First-principles data

IGZO (InGaZnO4) [P2/m], O–Si defect pair (O_i–Si_Ga), Ga and Zn ordered in rows, charge +1, C1 but nearly Cs symmetry, local vibrational mode: the 2nd highest of 4, mainly a stretch of O-Si | r²SCAN (remark: its lab check passed, but had no case like this) | ²⁸Si→³⁰Si isotope shift of the harmonic frequency for the defect's Si atom -10.5 cm⁻¹ | harmonic isotopic shift on replacing ¹⁶O with ¹⁸O at a site 1.69 Å from the defect's Si -12.7 cm⁻¹
diamond cubic silicon, N–C defect pair (N_i–C_i), charge 0, Cs symmetry, local vibrational mode: the highest of 6, shared by the defect's N and C | r²SCAN | ν_harm(¹⁵N) − ν_harm(¹⁴N) for isotopic substitution of the defect N -7.0 cm⁻¹ | ¹²C→¹³C isotope shift of the harmonic frequency for the defect's C atom -25.9 cm⁻¹ | harmonic frequency shift on substituting ³⁰Si for ²⁸Si at a neighboring site 1.79 Å from the defect C atom -2.1 cm⁻¹
HZO (HfZrO4) [Pc], Sr–N defect pair (SrHf–NO), polar orthorhombic phase, Hf and Zr in alternate (001) planes, charge 0, at a 3-fold site of O, C1 symmetry, local vibrational mode: the only one, mainly a stretch of O-N | r²SCAN (remark: its lab check passed, but had no case like this) | ν_harm(¹⁵N) − ν_harm(¹⁴N) for isotopic substitution of the defect N -18.0 cm⁻¹ | harmonic isotopic shift on replacing ¹⁶O with ¹⁸O at a site 1.39 Å from the defect's N -26.0 cm⁻¹
alpha-aluminum oxide, Si–C defect pair (SiAl–CO), charge -3, C1 symmetry, local vibrational mode: the highest of 2, shared by the defect's C and Si | r²SCAN (remark: its lab check passed, but had no case like this) | ²⁸Si→³⁰Si isotope shift of the harmonic frequency for the defect's Si atom -6.8 cm⁻¹ | ¹²C→¹³C isotope shift of the harmonic frequency for the defect's C atom -33.4 cm⁻¹
zinc-blende SiGe [F-43m], interstitial B, an ordered alloy, charge -1, Cs symmetry, local vibrational mode: the highest of 5 found about its light atoms | r²SCAN (remark: the defect has a further local mode, which wasn't calculated; may depend on the cell's size and k-points) | ¹¹B→¹⁰B isotope shift of the harmonic frequency for the defect's B atom 27.9 cm⁻¹ | harmonic frequency shift on substituting ³⁰Si for ²⁸Si at a neighboring site 2.06 Å from the defect B atom -1.6 cm⁻¹
α-quartz silicon dioxide, H–N defect pair (H_i–N_O), charge 0, C1 symmetry, local vibrational mode: the 2nd highest of 3, a bend or wag of H across its bond to N | r²SCAN (remark: may lie within the host's longitudinal optical band) | ν_harm(¹⁵N) − ν_harm(¹⁴N) for isotopic substitution of the defect N -12.5 cm⁻¹
beta-silicon nitride [P63/m], Ge–C defect pair (GeSi–CSi), charge 0, Cs symmetry, local vibrational mode: the 3rd highest of 4, in a phonon gap | r²SCAN (remark: its lab check passed, but had no case like this; may lie within the host's longitudinal optical band) | ¹²C→¹³C isotope shift of the harmonic frequency for the defect's C atom -9.1 cm⁻¹
sinoite (disilicon dinitride oxide), H–F defect pair (H_i–F_O), charge -2, C1 symmetry, local vibrational mode: the only one, mainly a stretch of Si-H | r²SCAN (remark: the structure may be metastable in r2SCAN) | change in harmonic wavenumber upon deuteration at the defect's H site -505.3 cm⁻¹ | harmonic isotopic frequency ratio ω_H/ωD (D substituted for the H atom of the defect) 1.393
4H-SiC [P63mc], C on Si's site next to interstitial H, 4H polytype, charge +1, Cs symmetry, local vibrational mode: the 4th highest of 6, in a phonon gap | r²SCAN (remark: its lab check passed, but had no case like this) | change in harmonic wavenumber upon deuteration at the defect's H site -13.2 cm⁻¹ | harmonic isotopic frequency ratio ω_H/ωD (D substituted for the H atom of the defect) 1.020 | ¹²C→¹³C isotope shift of the harmonic frequency for the defect's C atom -1.4 cm⁻¹ | Δν_harm (¹²C→¹³C, one C at 1.09 Å from defect H) -13.2 cm⁻¹
2H-tungsten diselenide, H–N defect pair (H_i–N_Se), 2H polytype, at the measured lattice, charge 0, C3v symmetry, local vibrational mode: the 2nd highest of 5, a bend or wag of H across its bond to N, 2-fold degenerate | r²SCAN | change in harmonic wavenumber upon deuteration at the defect's H site -217.9 cm⁻¹ | harmonic isotopic frequency ratio ω_H/ωD (D substituted for the H atom of the defect) 1.316 | ν_harm(¹⁵N) − ν_harm(¹⁴N) for isotopic substitution of the defect N -2.7 cm⁻¹
2H-molybdenum disulphide, C on the S site (CS), 2H polytype, at the measured lattice, charge 0, C3v symmetry, local vibrational mode: the 2nd highest of 2 | r²SCAN | ¹²C→¹³C isotope shift of the harmonic frequency for the defect's C atom -20.1 cm⁻¹
monoclinic HfO2 [P21/c], Ba on Hf's site next to interstitial H, charge -3, C1 symmetry, local vibrational mode: the 3rd highest of 3 | r²SCAN (remark: may depend on the cell's size and k-points) | harmonic isotopic shift on replacing ¹⁶O with ¹⁸O at a site 2.28 Å from the defect's H -4.3 cm⁻¹